Simulation summary

| Compound | Symmetry | Theory | Result |
|---|---|---|---|
| tetragonal Y3RuNi2 | P4/mmm, tetragonal | PBEsol | elastic stiffness c33 160.3 GPa; elastic stiffness c44 38.67 GPa; isotropic Poisson ratio (VRH) 0.312; longitudinal sound speed in the polycrystalline material 4.717 km s⁻¹; transverse sound velocity vt of the polycrystalline aggregate 2.466 km s⁻¹; elastic-constant Debye temperature TD 309.8 K |
| trigonal Y3As2Bi | P-3m1, trigonal | HSE06 | calculated electronic band gap 0.0 eV |